When a surface Ru atom (bonded to 9 Ru, and to C of the adsorbate; 0.1 Å above the adsorbate-free surface's top heavy atom) beside intact adsorbed 2,2,6,6-tetramethyl-3,5-heptanedione (enol) on clean Ru(0001) surface (coverage 0.63 per nm²) is calculated with PBEsol ΔSCF on r2SCAN+rVV10 geometries (remark: its lab check passed, but had no case like this), the core-level Ru 3d5/2 binding energy (from the Fermi level, calibrated to one measured line) is 279.60 eV and the core-level Ru 3d5/2 binding-energy shift (relative to the substrate's own line) is -0.40 eV.